Calculated properties

At the r²SCAN+rVV10 level, a freestanding rutile-type SnO2 (P42/mnm) nanosheet with (001) faces and a thickness of 5 cation layers (clean slab) (remark: not checked against measurements) shows a surface stress along the 4.75 Å cell edge (tensile positive) of 2.75 N/m, a τ⊥ (surface stress normal to the 4.75 Å cell edge, tension positive) of 2.74 N/m and a surface shear stress magnitude along the 4.75 Å cell vector of 3.89 N/m.
According to HISS, a V_N-H_i pair in wurtzite gallium nitride (spin magnetic moments of 0 and 1 μB in charge states +2 and +1, respectively) (remark: one charge is never the lowest (negative U)) has a mass-weighted displacement ΔQ between charge states +2 and +1 of 3.07 amu^½ Å and a largest atomic displacement between the +2 and +1 charge states of 0.82 angstrom.
According to transition-state theory on HSE06-D3(BJ)//r²SCAN+rVV10, the reaction H* + H* → H2(g) (recombinative desorption) at the two atoms of one dimer (Si-H and Si-H) on otherwise clean Si(001)-2×1 with one C atom occupying the closest equivalent top site that is not bonded to the site (lateral cell area of 2.36 nm²) (remark: r2SCAN+rVV10 missed its lab check on barriers) has a log k (base 10, s⁻¹), 400 °C of -4.2, a log k (base 10, s⁻¹), 600 °C of -0.1, a log k (base 10, s⁻¹), 800 °C of 2.4 and a log k (base 10, s⁻¹), 1000 °C of 4.2.
According to HSE06 on r²SCAN geometries, an O atom (bonded to 4 In; 3.20 Å from the defect) at an O vacancy (charge 0; the missing O was bonded to 3 In; nearest metals In at 1.5 Å, In at 2.0 Å, In at 2.3 Å, In at 3.4 Å and In at 3.6 Å) in amorphous In2O3 (remark: such values missed their lab check; a learned potential made the glass; it may ionize in a larger cell) has an electric quadrupole coupling constant C_Q of the O-17 nucleus of 1.40 MHz.
According to r²SCAN ΔSCF, an O atom (neighbours Ga at 1.83 Å (which has 3 O), Zn at 1.93 Å (4 O), Zn at 1.99 Å (5 O); 2.6 Å from the defect) at an O vacancy holding one H (charge -1; as H on metal; the missing O was bonded to 2 In and 1 Ga; nearest metals In at 1.9 Å, Ga at 2.1 Å, In at 2.3 Å, Zn at 2.7 Å and Zn at 3.2 Å) in a-In–Ga–Zn–O with cation ratio In:Ga:Zn = 2:1:1 (remark: not checked against measurements; a learned potential made the glass; it may ionize in a larger cell; metals trap two of the electrons, and in HSE06 such forms are almost never as stable as charge +1; without the cell's charged background, about 0.2 eV higher per unit of positive charge) has an EB(O 1s) − ⟨EB(O 1s, defect-free film)⟩ of -0.24 eV.
At the RPBE-D3//r²SCAN+rVV10 level, Hf(MeCp)2Me(OMe) adsorbed on β-Si3N4(0001) with 6.0 F and 6.0 NH per nm² (coverage 0.67 per nm², intact) (remark: not checked against measurements) shows an adsorption energy, defined as E(adsorbate/surface) − E(surface) − E(free adsorbate) of -0.67 eV.
At the optB88-vdW//rev-vdW-DF2 level, the reaction MoH2Cp2* → MoH2(Cp)* + (Cp)* on Si-terminated tetragonal MoSi2(112) (remark: the same calculation in rev-vdW-DF2 missed its lab check; DFT didn't follow the whole path) shows an activation energy from the adsorbed reactant of 1.18 eV and a transition-state energy relative to the gas-phase reactant of -0.23 eV.
According to ωB97X-D3(BJ), gaseous Se(OEt)2⁺ (doublet, cation of: diethoxoselenium) has a Hirshfeld atomic charge of Se of 0.66 e, a least positive Hirshfeld charge on one ethoxo ligand of 0.17 e, a most positive Hirshfeld charge on one ethoxo ligand of 0.18 e, a Hirshfeld Nα − Nβ for the Se atom of 0.64, a lowest Hirshfeld spin population on one ethoxo ligand of 0.18 and a highest Hirshfeld spin population on one ethoxo ligand of 0.19.
At the B2GP-PLYP-D3(BJ)//ωB97X-D3(BJ) level, the gas-phase dissociative electron attachment e⁻ + AsH(CF3) → AsH + CF3⁻ (remark: not checked against measurements) shows a thermochemical threshold at 0 K of 0.78 eV.
According to RPBE on rescaled PBEsol geometries, the (110) facet of cubic molybdenum (Mo) (Im-3m, cubic) (without surface reconstruction) (remark: not checked against measurements) has an E_surf of 2.64 J/m2. When Mo (bcc, Im-3m) is measured, the mean surface energy is 2.2 J/m².
According to r²SCAN-D4//ωB97X-D3(BJ), the prereaction complex for HfCl4(g) + SiH3OH(g) → Hf(OSiH3)Cl3(g) + HCl(g) (singlet; second reactant: a molecular model of a lone silanol, in its smallest model; surface modeled: silica) (remark: not checked against measurements) has a ΔH(298 K) relative to separated reactants of -63.1 kJ/mol.
According to vdW-DF2, OsCp2 adsorbed on bare Cu(111) (undissociated, 1.14 molecules/nm²) (remark: the same calculation in r2SCAN+rVV10 missed its lab check) has an adsorption energy, defined as E(adsorbate/surface) − E(surface) − E(free adsorbate) of -0.46 eV.
According to r²SCAN+rVV10, WCl5 on hydroxylated anatase TiO2(001) with 4.7 terminal OH per nm² (undissociated, 0.78 molecules/nm²) (remark: not checked against measurements; the real surface's reconstruction is left out; a bond of the surface opens) has an adsorption energy, defined as E(adsorbate/surface) − E(surface) − E(free adsorbate) of -2.02 eV.
According to transition-state theory on HSE06-D3(BJ)//r²SCAN+rVV10, GeCl4 adsorbed on amorphous SiO2 with 4.1 OH per nm² (1.45 nm² cell, gas at 10 Pa) (remark: not checked against measurements; one patch of a glass that a learned potential made; the reference surface relaxed to a lower form; the slab has a lower form) has a log10 of the equilibrium fractional coverage by the intact molecule at 250 °C, ignoring reactions of -5.4.
According to ωB97M(2) with measured sublimation enthalpies, the reaction Ru(CH2CHCHCH2)(PhEt)(g) + 11/3 O3(g) → Ru(s) + PhEt(g) + 4 CO2(g) + 3 H2O(g) (PhEt: ethylbenzene) (remark: the same calculation in ωB97M-V missed its lab check) has a 298 K reaction enthalpy of -31.56 eV.
At the PBEsol on r²SCAN+rVV10 geometries level, a rutile TiO2 supercell (8 formula units) containing 2 oxygen vacancies and 2 Ca substituting for Ti (lowest arrangement found, stress-free, space group Ima2, the ideal rutile cell's axes a ≤ b) (remark: this method missed its lab check; the rutile cell is probably only metastable; the rutile cell is partly reconstructed) shows an a-axis high-frequency permittivity ε∞ of 4.88, an ε∞ (E ∥ b) of 4.88 and an optical-frequency dielectric constant for E ∥ c of 5.36.
At the r2SCAN level, an O atom (neighbours Ga at 1.89 Å (which has 4 O), Ga at 2.00 Å (3 O), In at 2.16 Å (5 O); 2.86 Å from the defect) at an O vacancy (charge 0; the missing O was bonded to 1 Ga and 2 Zn; nearest metals Ga at 1.4 Å, Zn at 1.6 Å, Zn at 2.4 Å, Zn at 3.2 Å and In at 3.5 Å) in InGaZnO4 (amorphous, low density, 5.24 g/cm³) (remark: such values missed their lab check; a learned potential made the glass; the sign means little, as η is near 1) shows an electric quadrupole coupling constant C_Q of the O-17 nucleus of 6.16 MHz and an EFG asymmetry parameter η of 0.90.
At the rev-vdW-DF2//r²SCAN+rVV10 level, isopropoxodimethylaluminium adsorbed on a full inhibitor layer of butanethiol (bound by BuSH → C4H9* + S* + ½ H2; 2.7 per nm²) on clean (110) facet of W (slab cell with a surface area of 1.48 nm²) (remark: not checked against measurements) shows a molecular adsorption energy (negative if bound) of -0.58 eV.
According to ωB97X-D3(BJ), gaseous RhHCl3I (remark: a species has a lower, rearranged form) has a molecular dipole moment of 3.13 D.
According to HSE06, a C_O-V_O pair in monoclinic HZO (HfZrO4) (Pc, monoclinic) (polar orthorhombic phase, Hf and Zr in alternate (001) planes, charge -1, spin 1/2, on the O site with 1 Hf and 2 Zr at a mean 2.11 Å and the O site with 2 Hf and 2 Zr at a mean 2.19 Å, about C1 symmetry, nucleus: Zr with 6 O at 2.11 to 2.23 Å, with the most spin) (remark: this charge is never the stable one) has a quadrupolar coupling constant of ⁹¹Zr of -48.7 MHz, an EFG asymmetry parameter η of 0.57, a Voronoi atomic spin population ρ of 0.353 electrons, an atomic s spin population ρs (PAW sphere) of 0.040 electrons, an integrated p spin density inside the atomic PAW sphere of 0.009 electrons and a d contribution to the site's PAW-sphere spin magnetisation of 0.124 electrons.
At the HSE06 on r²SCAN+rVV10 geometries level, TiO2:Sr (rutile, 1 Sr_Ti + 1 V_O in 16 f.u.) (most stable of the configurations tested, unstressed, monoclinic Cm) (remark: not checked against measurements; the rutile cell is partly reconstructed; the rutile cell can't hold a distortion that may lower it) shows a calculated energy gap of 3.60 eV.
According to r²SCAN+rVV10 on r²SCAN geometries, interstitially incorporated Zn in amorphous Al2SiO5 (EF = Eg/2 above the VBM) (remark: not checked against measurements; a learned potential made the glass) has an energetically favored charge state of 2 e.
At the r2SCAN level, an In atom (bonded to 6 O at 2.07 to 2.23 Å) in a-In-Ga-O (cation ratio In:Ga = 2:1) (quenched structure 2, no defects) (remark: such values missed their lab check, which had only other elements; a learned potential made the glass; the sign means little, as η is near 1) shows a ¹¹⁵In quadrupolar coupling constant C_Q of -159 MHz and an EFG asymmetry parameter η of 0.95.
At the scalar-relativistic r²SCAN level, a single gas-phase pair of neutral Cd and Cs atoms (unrestricted formalism, lowest electronic state obtained) (remark: spin-contaminated, so the true ground state's may differ) shows a 2M_S at R = 0.6 Å of 3.
At the rev-vdW-DF2 level, AlH3(N(CH3)3) adsorbed on Al-terminated θ-CuAl2(001) (remark: this method missed its lab check) shows an energy of adsorption (negative = exothermic) of -1.75 eV and a formation energy taking Al(s), CH4(g), NH3(g) and H2(g) as the reference states of 0.86 eV.
According to HSE06, SrIrGe3 (I4mm) (r2SCAN structure) has a specific Sharvin conductance, (001) plane of 0.435 ×10¹⁵ S/m², a specific Sharvin conductance, (100) plane of 0.321 ×10¹⁵ S/m², a specific Sharvin conductance, (110) plane of 0.315 ×10¹⁵ S/m², a specific Sharvin conductance, (101) plane of 0.357 ×10¹⁵ S/m² and a specific Sharvin conductance, (111) plane of 0.333 ×10¹⁵ S/m².
At the r²SCAN+rVV10 with HSE06 band edges level, Ni on Zn's site in ZnTe (F-43m) (in the growth that favours it most, with chemical potentials relative to the elements of -0.01 eV for Ni and -0.67 eV for Zn) (remark: not checked against measurements) shows a defect formation energy ΔHD,q (q = 0, EF = EV) of 0.69 eV, a defect formation energy ΔHD,q (q = -1, EF = EV) of 1.83 eV, a defect formation energy ΔHD,q (q = -2, EF = EV) of 3.97 eV and a formation energy with the Fermi level at midgap of 0.67 eV.
According to LAK on r²SCAN geometries, an O atom (bonded to 3 In and 1 Zn at 2.05 to 2.26 Å) in amorphous In-Ga-Zn oxide (In:Ga:Zn = 1:2:1) (defect-free, quenched sample 3) (remark: such values missed their lab check; a learned potential made the glass) has an electric quadrupole coupling constant C_Q of the O-17 nucleus of -2.50 MHz.
At the rev-vdW-DF2//r²SCAN+rVV10 level, the etch step (*Si)3Si• + FNO(g) → (*Si)3SiF + NO(g) (the dangling bond taking F from FNO) on Si(111) covered by 1 ML F (one per top Si atom) (A = 1.15 nm² per surface cell) (remark: not checked against measurements) shows a net reaction energy including product desorption, relative to the separated reactants of -2.52 eV, a ΔE from separated reactants to adsorbed products, prior to desorption of -2.67 eV and a desorption energy (E_des) of the gas-phase product of 0.15 eV.
At the r²SCAN+rVV10//rev-vdW-DF2 level, SiH3N(C(CH3)(NCH3))(CH3) adsorbed on Ni-terminated δ-Ni2Si(100) (axes b < a < c) (remark: the same calculation in rev-vdW-DF2 missed its lab check on binding energies; some starts fell apart, so it may be short-lived) shows a harmonic ΔG_ads at 200 °C, 10 Pa of -1.70 eV, a harmonic ΔG_ads at 300 °C, 10 Pa of -1.39 eV and a harmonic ΔG_ads at 400 °C, 10 Pa of -1.07 eV.
According to harmonic transition-state theory on RPBE//rev-vdW-DF2, the reaction H2* + Br* → HBr* + H* on Si-terminated C49-TiSi2(021) (axes a < c < b) has a log10 of the forward rate constant in site⁻¹ s⁻¹ at 200 °C and unit coverages of -5.7, a log10 of the forward rate constant in site⁻¹ s⁻¹ at 300 °C and unit coverages of -3.1, a log10 of the forward rate constant in site⁻¹ s⁻¹ at 400 °C and unit coverages of -1.2 and a common logarithm of the rate constant of the back reaction in s⁻¹ per site, at 300 °C and unit coverages of 7.0.
According to HSE06 on r²SCAN geometries, a Zn atom (bonded to 4 O at 1.94 to 2.16 Å) in a-In–Ga–Zn–O with cation ratio In:Ga:Zn = 1:1:2 (quenched structure 4, no defects) (remark: such values missed their lab check; a learned potential made the glass) has a ⁶⁷Zn NQCC (C_Q) of 22.4 MHz.